{"compound": "Ti₂Sc₂O₅S₂", "space_group": "I4/mmm, tetragonal", "method": "r²SCAN", "electron density-of-states effective mass [m₀]": 2.2, "CB effective density of states at 300 K [cm⁻³]": 8.1e+19, "energy distance from the lowest conduction band to the next [eV]": 0.02, "hole eff. mass [m₀]": 0.79, "density-of-states mass m_d* for holes [m₀]": 2.4, "effective valence band density of states (300 K) [cm⁻³]": 9.5e+19}
{"compound": "Mn2NbSe6", "space_group": "C2/m", "method": "r2SCAN+SOC", "MAE per unit volume [MJ/m³]": 0.10, "magnetocrystalline energy [meV per magnetic atom]": 0.041, "anisotropy field B_a [T]": 0.62, "magnetic hardness parameter κ": 0.87, "BH_max limit [kJ/m³]": 33, "spin magnetization [T]": 0.41}
{"compound": "YCoAl", "space_group": "Pnma", "method": "r²SCAN", "maximum ρλ over the transport axes [×10⁻¹⁶ Ω m²]": 78.6}
{"compound": "Co2Pd9Pt", "space_group": "P4/mmm", "method": "r²SCAN", "mean Bader charge on cobalt atoms [e]": 0.61, "mean Bader charge on palladium atoms [e]": -0.11, "mean Bader charge on platinum atoms [e]": -0.25}